Calculated properties

compound  space group  functional  formation enthalpy [eV atom⁻¹]
ScGa4N5  Cmc21  r2SCAN meta-GGA  -0.9
HfFeSi3  Amm2  r2SCAN meta-GGA  -0.4
InAlNbTe5  P1  r2SCAN+rVV10  -0.5
Ba2PF  C2/m  r2SCAN meta-GGA  -2.3
Sr2Ge2Si  P41212  r2SCAN meta-GGA  -0.6
CuZrSbO5  P-1  r2SCAN+rVV10  -2.1
ZrTiCrMn3  P63mc  r2SCAN meta-GGA  -0.1
Nb2V5Cu3  Pmm2  r2SCAN meta-GGA  0.0
YCo3Ti2N4  C2/m  r2SCAN meta-GGA  -1.1
SrCaSc2O5  P21/m  r2SCAN meta-GGA  -3.5
Zn2Sc2S5  P21/c  r2SCAN+rVV10  -1.6
In2SbSe5  P3m1  r2SCAN+rVV10  -0.5
SnMoN  Pmc21  r2SCAN+rVV10  -0.3
Y4Co5Ru  C2  r2SCAN meta-GGA  -0.2
SrFe2Si2  I4/mmm  DFT (PBEsol)  -0.4
Ra2BiAlO6  Fm-3m  r2SCAN meta-GGA  -2.3